Computed values

[MACE-MPA-0+D3(BJ) (machine-learned potential)] H3PSe4 (Cm) (remark: without LO-TO splitting): highest-frequency Γ mode without LO–TO splitting = 2103 1/cm
[HSE03] Ir2Ga5 (C2/c): volume per atom = 16 A^3/atom
[r2SCAN] Sn6Cd2TeSe7 (I4/mmm), at the lattice parameters of Sn6Ge2TeSe7: density of states within about 0.4 eV of the Fermi energy = 0.142 states/eV per atom
[PET-OMat-S (machine-learned potential)] HfRh6Ga (P4/mmm): C44 = 126.7 GPa, Hill-averaged Poisson ratio = 0.326, v_L (polycrystal) = 5.090 km/s, v_t (polycrystal) = 2.586 km/s, θ_D from the mean sound velocity = 351.6 K
[PBEsol] Mg7P3 (P63mc): formation energy per atom = -0.4 eV per atom
[r2SCAN] LuGa2Al4P7 (Imm2), pressure: 1 GPa: lattice constant a = 3.898 Å, length of lattice vector b = 3.899 Å, lattice parameter c = 39.22 Å, volumetric mass density = 3.561 g/cc, average distance from each atom to its closest neighbor = 2.384 Å, min. Ga–1NN distance = 2.368 Å
[r2SCAN] GaAl4As4Sb (Imm2), biaxially strained by +0.75% in the (001) plane: computed energy gap = 1.3 eV
[MS0] CuZnGa2 (Cmcm), biaxially strained by -3% in the (010) plane: density of states within about 0.2 eV of the Fermi energy = 0.249 states/eV per atom
[r2SCAN] Ti2PSb (P63/mmc), uniaxial strain ∥ [11-20]: -2%: computed energy gap = 0.0 eV
[PBEsol] Ge4Sn2SeTe5 (P3m1): formation energy per atom = -0.2 eV per atom
[optPBE-vdW] HfSn4S4Se6 (P3m1), +2% biaxial strain in the (0001) plane: median of the energy distribution of optical transitions = 3.652 eV, ΔE vs. the undeformed cell = 7.343 meV per atom, avg. in-plane stress (+ = tension) = 2.220 GPa
[r2SCAN+rVV10] SnPt2MoTe8 (P2/m): volumetric mass density = 8.290 g/cc, average distance from each atom to its closest neighbor = 2.733 Å, lattice constant a = 7.086 Å, length of lattice vector b = 3.969 Å, cell angle beta (conventional cell) = 91.62 deg, mean Te-site bond distance (CN = 3) = 2.775 Å